## bare tungsten(110), reaction HfCl4 → HfCl3* + Cl* at a full inhibitor layer of acetylacetone (enol) (bound by Hacac → C5H7O2* + ½ H2; 2.7 per nm²), less one molecule per cell,, in-plane cell area 1.48 nm²
optB88-vdW//r2SCAN+rVV10 results
remark: not checked against measurements
TS energy relative to separated reactants: -2.47 eV
ΔE‡ (from the adsorbed state): 0.13 eV
ΔE‡ shift of the TS level by the inhibitor (inhibited − uninhibited, best site on each): -0.03 eV
reaction energy before product desorption, relative to the separated reactants: -2.50 eV

## amorphous SiO2 with 4.1×10¹⁴ OH/cm², reaction O-H* + Mo(C6H6)2 → O-Mo(C6H6)(C6H6·H)* at a full inhibitor layer of bis(dimethylamino)dimethylsilane (bound by SiMe2(NMe2)2 + H* → SiC4H12N* + C2H7N; 2.1 per nm²), less one molecule per cell,, in-plane cell area 1.45 nm²
r2SCAN+rVV10 results
remark: not checked against measurements; a spectator ligand has slipped on or left its metal; a structure isn't fully relaxed; one patch of a glass that a learned potential made; the reference layer relaxed to a lower form; the slab has a lower form
TS energy relative to separated reactants: 1.29 eV
ΔE‡ shift of the TS level by the inhibitor (inhibited − uninhibited, best site on each): 1.28 eV

## amorphous Al2O3 with 7.2×10¹⁴ OH/cm², reaction Mo(NMe2)4 → Mo(NMe2)3* + NMe2* (with one of the surface's OH pulled off it and onto the Mo in the product's settled form, so that the unit has no bond to the surface; Mo(NMe2)4 = tetrakis(dimethylamido)molybdenum), in-plane cell area 1.11 nm²
HSE06-D3(BJ)//r2SCAN+rVV10 results
remark: r2SCAN+rVV10 missed its lab check on barriers; a higher saddle may lie on the way; a structure isn't fully relaxed; crowded by its periodic images; one patch of a glass that a learned potential made; other bonds change too; the slab has a lower form
TS energy relative to separated reactants: -0.08 eV

## bare ruthenium(0001), reaction [C4H9S]* + HfCp(NMe2)3 → NMe2* + [C4H9S]Hf(C5H5)(NMe2)2 (HfCp(NMe2)3 = (cyclopentadienyl)tris(dimethylamido)hafnium) at a full inhibitor layer of butanethiol (bound by BuSH → C4H9S* + ½ H2; 5.7 per nm²), less one molecule per cell,, in-plane cell area 1.57 nm²
r2SCAN+rVV10 results
remark: not checked against measurements; from a constrained structure, not a true saddle
TS energy relative to separated reactants: 4.30 eV
ΔE‡ (from the adsorbed state): 5.04 eV